[r²SCAN+rVV10] ordered Hg0.5Zn0.5SnSb2 [I-4], iron replacing tin (Fe_Sn) (site 2 of 2), 1-in-8 replacement: net spin moment of the cell = 4.004 μB, largest spin moment on one atom = 3.398 μB
[r2SCAN meta-GGA] Ca2BiTaO6 [R-3], zirconium replacing bismuth (Zr_Bi), 1-in-4 replacement (remark: doubtful: the moment doesn't fit the electron count, so bands are partly filled on this k-mesh): net spin moment of the cell = 0.852 μB, largest spin moment on one atom = 0.045 μB
[r²SCAN+rVV10] Al2O3 [Pm], Sn substituting for Al (site 6 of 6), 1 in 12: net spin moment of the cell = 1 μB, largest spin moment on one atom = 0.190 μB
[r²SCAN+D4] ordered Mg0.25Zn0.75O [P21/m], neutral vacancy on the zinc sublattice (V_Zn) (site 1 of 3), calculated in a cell of 32 atoms: net spin moment of the cell = 2 μB, largest spin moment on one atom = 0.208 μB
[r2SCAN meta-GGA] zinc-blende InP [F-43m], neutral P vacancy, 32-atom cell (remark: doubtful): net spin moment of the cell = 0.333 μB, largest spin moment on one atom = 0.015 μB
[DFT (PBEsol)] Hf2NbCr2C5 [R3m], neutral Nb vacancy, 40-atom cell (remark: doubtful: the cells may differ in a second way, such as a distortion that only some of them made, so their differences needn't come from the stated change): net spin moment of the cell = 5.142 μB
[DFT-LDA] TeSe2, phosphorus replacing selenium (P_Se) in a sheet, 1-in-24 replacement (remark: doubtful): net spin moment of the cell = 0.000 μB, largest spin moment on one atom = 0.000 μB
[r2SCAN meta-GGA] ecandrewsite (zinc metatitanate), vanadium replacing zinc, 1-in-14 replacement: net spin moment of the cell = 3 μB, largest spin moment on one atom = 2.109 μB
[TASK] Cs2PtH4 [P42/mnm], silver replacing platinum (Ag_Pt), 1-in-4 replacement: net spin moment of the cell = 1.002 μB, largest spin moment on one atom = 0.221 μB
[r2SCAN meta-GGA] NaSc2BiO6 [R3], calcium replacing sodium (Ca_Na), 1-in-4 replacement (remark: doubtful): net spin moment of the cell = 0.926 μB
[r2SCAN meta-GGA] alpha-PbBiVO5, neutral vacancy on the vanadium sublattice (v_V), calculated in a cell of 32 atoms: net spin moment of the cell = 1 μB, largest spin moment on one atom = 0.348 μB
[rVV10] GeNO2 [Pm], arsenic replacing germanium (As_Ge) (site 2 of 2), 1-in-8 replacement: net spin moment of the cell = 1 μB, largest spin moment on one atom = 0.182 μB
[DFT (PBEsol)] GdVO4 [I41/amd], Sc substituting for Gd, 1 in 6: net spin moment of the cell = 35 μB, largest spin moment on one atom = 6.808 μB
[vdW-DF-C09] Na2CaGeBr6 [R3], Te substituting for Br (site 1 of 2), 1 in 18: net spin moment of the cell = 1 μB, largest spin moment on one atom = 0.792 μB
[DD-r²SCANH] Cs2CdNiF6 [Fm-3m], neutral Cs vacancy, 30-atom cell (remark: not the ground state): net spin moment of the cell = 7 μB, largest spin moment on one atom = 2.184 μB
[r2SCAN meta-GGA] GeSe2 [I-42d], Pt substituting for Ge, 1 in 16: net spin moment of the cell = 2 μB, largest spin moment on one atom = 0.514 μB